{"formula": "gaseous Ta(OEt)2", "case": "name: diethoxotantalum", "xc": "ωB97M-V//ωB97X-D3(BJ)", "remark": "not checked against measurements; a ground state's spin is unsure; spin-contaminated", "adiabatic ionization energy [eV]": 6.52}
{"formula": "gaseous Ga(CF3)3", "case": "name: tris(trifluoromethyl)gallium", "xc": "B2GP-PLYP-D3(BJ)//ωB97X-D3(BJ)", "remark": "not checked against measurements", "adiabatic ionization energy [eV]": 10.42, "vertical electron affinity [eV]": 1.41, "adiabatic electron affinity [eV]": 2.28, "anion vertical detachment energy [eV]": 3.44}
{"formula": "gaseous GaMe2(iPr)", "case": "name: isopropyldimethylgallium", "xc": "PBE0-D3(BJ)//ωB97X-D3(BJ)", "remark": "not checked against measurements", "adiabatic ionization energy [eV]": 7.55}
{"formula": "gaseous NbCl4(CO)", "case": "name: carbonyltetrachloroniobium", "xc": "ωB97M-V//ωB97X-D3(BJ)", "remark": "not checked against measurements", "adiabatic ionization energy [eV]": 7.92}
{"formula": "gaseous Mo(CO)(N2)", "case": "name: carbonyl(dinitrogen)molybdenum", "xc": "r2SCAN-D4//ωB97X-D3(BJ)", "remark": "not checked against measurements; a ground state's spin is unsure", "adiabatic ionization energy [eV]": 6.74, "vertical electron affinity [eV]": 1.19, "adiabatic electron affinity [eV]": 1.51, "anion vertical detachment energy [eV]": 1.58}
{"formula": "gaseous GaMe2F", "case": "name: fluorodimethylgallium", "xc": "ωB97M-V//ωB97X-D3(BJ)", "remark": "not checked against measurements", "adiabatic ionization energy [eV]": 9.59, "adiabatic electron affinity [eV]": 0.16, "anion vertical detachment energy [eV]": 1.12}
{"formula": "gaseous SiFBr3", "case": "name: tribromofluorosilane", "xc": "r2SCAN-D4//ωB97X-D3(BJ)", "adiabatic ionization energy [eV]": 10.37}
{"formula": "gaseous NiH2", "case": "name: nickel dihydride", "xc": "ωB97M-V//ωB97X-D3(BJ)", "remark": "not checked against measurements; a ground state's spin is unsure", "adiabatic ionization energy (the cation is rearranged) [eV]": 7.26, "vertical electron affinity [eV]": 1.24, "adiabatic electron affinity [eV]": 1.81}
{"formula": "gaseous Mo(NMe2)3", "case": "name: tris(dimethylamido)molybdenum", "xc": "ωB97M-V//ωB97X-D3(BJ)", "remark": "not checked against measurements; a ground state's spin is unsure", "adiabatic ionization energy [eV]": 5.76}
{"formula": "gaseous RuCpMe(CO)2", "case": "name: dicarbonyl(cyclopentadienyl)(methyl)ruthenium", "xc": "B2GP-PLYP-D3(BJ)//ωB97X-D3(BJ)", "remark": "not checked against measurements", "adiabatic ionization energy [eV]": 7.91, "adiabatic electron affinity [eV]": 0.10, "anion vertical detachment energy [eV]": 0.96}
{"formula": "gaseous RuBr2", "case": "name: ruthenium dibromide", "xc": "CCSD(T)//ωB97X-D3(BJ)", "remark": "not checked against measurements; a ground state's spin is unsure", "adiabatic ionization energy [eV]": 9.34}
{"formula": "gaseous AsHEt", "case": "name: ethylhydridoarsenic", "xc": "CCSD(T)//ωB97X-D3(BJ)", "adiabatic ionization energy [eV]": 7.97}
{"formula": "gaseous Ni(CO)2(SMe2)", "case": "name: dicarbonyl(dimethyl sulfide)nickel", "xc": "B2GP-PLYP-D3(BJ)//ωB97X-D3(BJ)", "remark": "not checked against measurements; the double hybrid and the other functionals disagree", "adiabatic ionization energy [eV]": 8.49}
{"formula": "gaseous ZrCl2", "case": "name: zirconium dichloride", "xc": "r2SCAN-D4//ωB97X-D3(BJ)", "remark": "not checked against measurements", "adiabatic ionization energy [eV]": 7.20, "vertical electron affinity [eV]": 1.22, "adiabatic electron affinity [eV]": 1.33, "anion vertical detachment energy [eV]": 1.39}
{"formula": "gaseous GeMe2(NHMe)", "case": "name: dimethyl(methylamido)germanium", "xc": "ωB97M-V//ωB97X-D3(BJ)", "remark": "not checked against measurements", "adiabatic ionization energy [eV]": 5.76}
{"formula": "gaseous TaCl4(NHMe2)", "case": "name: tetrachloro(dimethylamine)tantalum", "xc": "ωB97M-V//ωB97X-D3(BJ)", "remark": "not checked against measurements", "adiabatic ionization energy [eV]": 6.72}